Calculations on the reaction Y* + 3 F* + Al(CH3)3(g) → YF2(CH3)(g) + AlF(CH3)2(g) at the added Y atom (originally bonded to 6 F) on YF3(010) with one added YF3 unit (1.66 nm² cell) with HSE06-D3(BJ)//r2SCAN+rVV10 (remark: r2SCAN+rVV10 missed its lab check on which materials etch) yield an energy of the overall reaction per atom removed of 3.91 eV.